Calculated properties

formula	system	functional	d(Cu–O) for the 7th closest O atom among the neighbours of Cu and of its initial site [angstrom]	stretching constant k(Cu–O) for the 7th nearest O among atoms neighboring Cu or its starting site [eV/Å²]
m-HfO2	Cu replacing Hf, charge -2, 1 unpaired electron, Cu relaxed off the site	DFT-PBEsol	2.94	-0.6